DFT results

At the r2SCAN ΔSCF on r2SCAN+rVV10 geometries level, an Al atom (bonded to 3 C, and to N of the surface) of intact adsorbed AlEt3 on NH-terminated TiN(111) (1 ML of NH on the sites of the next N layer) (adsorption density 1.08 nm⁻²) (remark: not checked against measurements; an idealized termination; the hole is probably overscreened in this small cell) shows a core-level Al 2p3/2 binding-energy shift (relative to Al bonded to 3 C in gaseous AlEt3, after adding the adsorbate-free surface's work function) of -3.94 eV and a final-state (screening) part of the Al 2p3/2 shift (relative to Al bonded to 3 C in gaseous AlEt3, after adding the adsorbate-free surface's work function) of -1.87 eV. According to r2SCAN ΔSCF on r2SCAN+rVV10 geometries, an Al atom (in CH3AlCl; bonded to C and Cl, and to 2 O of the surface) of reacted AlMe2Cl (split into CH3AlCl (on Ga and O) and CH3 (on Ga)) on bare (010)-oriented β-Ga2O3 surface (adsorption density 0.73 nm⁻²) (remark: not checked against measurements; the surface is metastable, as it has a lower form; other products may be lower) has a ΔBE(Al 2p3/2) vs. Al bonded to 2 C and Cl in AlMe2Cl(g) of -0.41 eV, an initial-state Al 2p3/2 CLS vs. Al bonded to 2 C and Cl in gas-phase AlMe2Cl of 0.82 eV and a final-state effect on the aluminum 2p3/2 binding-energy shift relative to aluminum bonded to 2 C and Cl in gas-phase dimethylaluminium chloride of -1.23 eV. According to PBEsol ΔSCF on r2SCAN+rVV10 geometries, a surface Al atom (bonded to 3 N, and to 2 F of the adsorbate; 1.6 Å below the adsorbate-free surface's top heavy atom) beside reacted WF6 (turned into F6OW (with O from the slab, on Al)) on AlN(10-10), with one OH on each top Al and one H on each top N (coverage 1.08 per nm²) (remark: its lab check passed, but had no case like this; the surface is metastable, as it has a lower form; other products may be lower) has an Al 2p3/2 core-level shift with respect to the substrate line of 0.88 eV. According to PBEsol ΔSCF on r2SCAN+rVV10 geometries, a surface Al atom (bonded to 3 O, and to Cl of the adsorbate; 0.3 Å above the adsorbate-free surface's top heavy atom; one of 3 alike) beside reacted WCl6 (split into Cl5OW (with O from the slab, on Al) and Cl (on Al)) on clean α-Al2O3(0001) surface (adsorption density 0.73 nm⁻²) (remark: its lab check passed, but had no case like this; other products may be lower) has an Al 2p3/2 core-level shift with respect to the substrate line of -0.03 eV. At the RPBE ΔSCF on r2SCAN+rVV10 geometries level, an Al atom (bonded to 3 N, and to 3 Mo of the surface) of intact adsorbed Al(NMe2)3 on clean Mo(110) (adsorption density 0.89 nm⁻²) (remark: not checked against measurements) shows a core-level Al 2p3/2 binding-energy shift (relative to Al bonded to 3 N in gaseous Al(NMe2)3, after adding the adsorbate-free surface's work function) of -0.73 eV.